First-principles data

tetragonal CuNbPtRh in I-4m2, tetragonal, (100) face, 3.9 Å film
functional: r2SCAN
surface energy: 2.5 J/m²

SnTe5 in P2/m, (100) surface, 21.9 Å film
functional: PBEsol
surface energy: 0.3 J/m²

Zr4Mn in I4/m, (100) surface, 11.7 Å film
functional: MACE-MPA-0 (machine-learned potential)
surface energy: 1.7 J/m²

rhombohedral AlBa$_{2}$Pt$_{2}$ in R-3m, rhombohedral, (10-11) face, 15.0 Å film
functional: PBEsol
remark: doubtful: the cells may differ in a second way, such as a distortion that only some of them made, so their differences needn't come from the stated change
surface energy: 0.8 J/m²

Ca2RhZn3 in P63/mmc, (10-10) surface, 13.8 Å film
functional: r²SCAN+SOC
remark: doubtful: it includes the strain energy of another functional's geometry
surface energy: 0.8 J/m²

cubic HfIrMnRh in F-43m, cubic, (110) face, 4.4 Å film
functional: PBEsol+SOC
surface energy: 2.1 J/m²

lapieite (CuNiS$_{3}$Sb), (001) face, 12.1 Å film
functional: r2SCAN
surface energy: 0.3 J/m²

cubic H$_{6}$Na$_{2}$Pd in Fm-3m, cubic, (111) face, 12.5 Å film
functional: r²SCAN-L
remark: doubtful: it includes the strain energy of another functional's geometry
surface energy: 0.2 J/m²